r²SCAN+rVV10 run on zincblende ZnTe, Li_i (remark: the guest may have taken a host atom's site; this charge state isn't settled) finished: distance between Li and its nearest neighbor Zn in the -1 charge state = 2.59 angstrom